Simulation summary

compound, symmetry, case, method, result
SnGe, No. 6, strained +3.38% in shear between [010] and [001], MACE-MPA-0 (machine-learned potential), strain energy 1.654 meV per atom; shearing stress 0.543 GPa
AgCu2Al, No. 166, -, optB88-vdW, mean density of states in a window of roughly ±0.2 eV centred on E_F 0.273 states/eV per atom
RuB4, No. 58, -, MACE-MPA-0 (machine-learned potential), average volume per atom 8.1 Å^3/atom
Mo2VReS8, No. 25, "+2.4% biaxial strain in (010), no Poisson relaxation", PBE+D3(BJ), mean density of states in a window of roughly ±0.4 eV centred on E_F 0.400 states/eV per atom; strain energy 12.88 meV per atom; mean in-plane stress σ_∥ (positive = tensile) 5.196 GPa
NaLaTi2O6, Amm2, -, r²SCAN, m_e* 0.86 m_0
ZrTa2Mo3C6, No. 10, -, PBE, mean density of states in a window of roughly ±0.4 eV centred on E_F 0.406 states/eV per atom
GaAlP2, No. 115, +3% strain applied along the [100] axis, PBEsol, average volume per atom 20.6 Å^3/atom
Ti2Fe4O9, Cc, -, PBE+U, total magnetic moment per atom 0.00 μB per atom
MoSSe, No. 187, +3% strain applied along the [11-20] axis, rev-vdW-DF2, hole eff. mass (directional harmonic avg.) 0.780 m_0; strain energy 8.874 meV per atom; applied uniaxial stress (σ > 0 for tension) 4.920 GPa
MgHgSeTe, No. 156, -, PBEsol, "C44 10.16 GPa; Poisson's ratio from the Hill-averaged bulk and shear moduli 0.371; speed of sound (longitudinal, polycrystalline) 3.187 km s⁻¹; polycrystalline transverse sound velocity 1.441 km s⁻¹; Debye temperature derived from elastic moduli 154.1 K"
CoCuGaSb, Pmc21, -, PW91, mean density of states in a window of roughly ±0.2 eV centred on E_F 0.340 states/eV per atom
Ba2PbSnO6, No. 123, -0.75% strain applied along the [100] axis, MACE-MPA-0 (machine-learned potential), strain energy 0.452 meV per atom; applied uniaxial stress (σ > 0 for tension) -1.242 GPa